Simulation summary

O vacancy with added H and F near the interface of HfO2/SiO2 on Si(001), 0.1 Å inside the amorphous SiO₂ layer from interface 1, the top (001) Si face by r2SCAN meta-GGA (remark: one site in one model; this method missed its lab check) → Si-H bond length (charge state 0) 1.489 Å, harmonic Si-H stretch wavenumber (charge state 0) 2145 cm-1, anharmonic Si-H stretch wavenumber (charge state 0) 2062 cm-1, harmonic Si-D stretch wavenumber (charge state 0) 1543 cm-1, anharmonic Si-D stretch wavenumber (charge state 0) 1500 cm-1